Computed values

| formula | symmetry | system | method | remark | density of states within about 0.2 eV of the Fermi level [states/eV per atom] |
|---|---|---|---|---|---|
| TiNbPdZn | P4mm | (110) surface, 5.9 Å film | DFT (PBEsol) | - | 0.969 |
| CoTi2Ge2 | No. 127 | (100) surface plane, 9.1 Å thick film | r2SCAN+rVV10 | - | 0.508 |
| ScGe | No. 141 | - | r2SCAN meta-GGA | - | 0.675 |
| NiCuSn6 | No. 148 | (10-10) surface plane, 8.9 Å thick film | DFT (PBEsol) | doubtful: the cells may differ in a second way, such as a distortion that only some of them made, so their differences needn't come from the stated change | 0.472 |